Computed values

formula	system	method	remark	initial-state oxygen 1s core-electron binding energy minus its mean value in the film without defects [eV]	change in the atom's initial-state O 1s binding energy on introducing the defect [eV]
amorphous In2O3	O atom (neighbours In at 2.04 Å (which has 5 O), In at 2.07 Å (5 O), In at 2.16 Å (5 O); 2.89 Å from the defect) at an O vacancy (charge 0; the missing O was bonded to 4 In; nearest metals In at 1.6 Å, In at 2.1 Å, In at 2.1 Å and In at 2.7 Å)	r2SCAN	not checked against measurements; a learned potential made the glass; it may ionize in a larger cell; with the core hole its sign may differ	0.41	0.33
low-density amorphous structure of InGaZnO4 at 5.53 grams per cubic centimetre	O atom (bonded to 2 In and 1 Ga; to 3 In without the defect; 2.16 Å from the defect) at an O vacancy (charge +2; the missing O was bonded to 1 In, 1 Ga and 1 Zn; nearest metals Ga at 1.8 Å, Zn at 1.8 Å, In at 2.2 Å, Zn at 2.8 Å and Zn at 3.3 Å)	r2SCAN	not checked against measurements; a learned potential made the glass; without the cell's charged background, about 0.2 eV higher per unit of positive charge; with the core hole its sign may differ	-0.28	0.22
amorphous 1:3:6 indium-gallium-zinc oxide	O atom (bonded to 2 In, 1 Ga and 1 Zn; 3.16 Å from the defect) at an O vacancy holding one H (charge -1; as H on metal; the missing O was bonded to 1 In, 2 Ga and 1 Zn; nearest metals Ga at 1.7 Å, Ga at 1.7 Å, Zn at 1.9 Å, In at 2.6 Å and Ga at 3.2 Å)	r2SCAN	not checked against measurements; a learned potential made the glass; metals trap two of the electrons, and in HSE06 such forms are almost never as stable as charge +1; without the cell's charged background, about 0.2 eV higher per unit of positive charge; with the core hole its sign may differ	0.68	0.02
amorphous 2:1:1 indium-gallium-zinc oxide	O atom (bonded to 3 In; 3.65 Å from the defect) at interstitial H (charge -1; as a hydroxyl; nearest metals Ga at 2.4 Å, Zn at 2.6 Å, Ga at 2.6 Å, Ga at 2.6 Å and In at 2.9 Å)	r2SCAN	not checked against measurements; a learned potential made the glass; the structure isn't a minimum in HSE06; metals trap two of the electrons, and in HSE06 such forms are almost never as stable as charge +1; includes a lasting rearrangement of the glass; without the cell's charged background, about 0.2 eV higher per unit of positive charge; with the core hole its sign may differ	-0.22	-0.25
amorphous 5:1:3 indium-gallium-zinc oxide	O atom (neighbours Ga at 1.80 Å (which has 3 O), Zn at 1.91 Å (4 O), Zn at 1.96 Å (4 O); 2.73 Å from the defect) at an O vacancy holding one H (charge -1; as H on metal; the missing O was bonded to 2 In, 1 Ga and 1 Zn; nearest metals Ga at 2.0 Å, In at 2.2 Å, In at 2.2 Å, Zn at 2.3 Å and In at 3.4 Å)	r2SCAN	not checked against measurements; a learned potential made the glass; it may ionize in a larger cell; metals trap two of the electrons, and in HSE06 such forms are almost never as stable as charge +1; without the cell's charged background, about 0.2 eV higher per unit of positive charge; with the core hole its sign may differ	-0.39	-0.83
amorphous 1:1:2 indium-gallium-zinc oxide	O atom (bonded to 4 Zn; 3.32 Å from the defect) at an O vacancy (charge 0; the missing O was bonded to 1 Ga and 3 Zn; nearest metals Ga at 1.4 Å, Zn at 1.7 Å, Zn at 2.0 Å, Zn at 2.2 Å and In at 2.9 Å)	r2SCAN	not checked against measurements; a learned potential made the glass; with the core hole its sign may differ	0.07	0.07
amorphous 1:2:1 indium-gallium-zinc oxide	O atom (bonded to 1 In, 1 Ga and 2 Zn; 3.85 Å from the defect) at interstitial H (charge +1; as a hydroxyl; nearest metals Zn at 2.5 Å, Zn at 2.5 Å, Zn at 2.5 Å, Ga at 3.2 Å and Ga at 3.2 Å)	r2SCAN	not checked against measurements; a learned potential made the glass; without the cell's charged background, about 0.2 eV higher per unit of positive charge; with the core hole its sign may differ	-0.20	0.67